DFT results

## tavorite V(PO₄)F
r2SCAN+U results
shear modulus: 58 GPa
Young's modulus: 140 GPa

## Sc₃IrZn₂ [Cmmm, #65]
DFT-r2SCAN results
shear modulus: 51 GPa
Young's modulus: 131 GPa

## Bi3ScSe6 [P21/m]
r2SCAN+rVV10 results
shear modulus: 11 GPa
Young's modulus: 29 GPa

## Cd₂FeSbO₆ [R3, #146]
DFT-r2SCAN results
shear modulus: 51 GPa
Young's modulus: 138 GPa

## K₂Sb₄S₇ [C2/c, #15]
r2SCAN+rVV10 results
shear modulus: 12 GPa
Young's modulus: 30 GPa

## MgZn₂S₃ [Imm2, #44]
r2SCAN+rVV10 results
shear modulus: 29 GPa
Young's modulus: 76 GPa

## Y₂Ge₂O₇ [P2₁/c, #14]
DFT-r2SCAN results
shear modulus: 54 GPa
Young's modulus: 141 GPa

## NbMn [Pm-3m, #221]
DFT-r2SCAN results
shear modulus: 106 GPa
Young's modulus: 277 GPa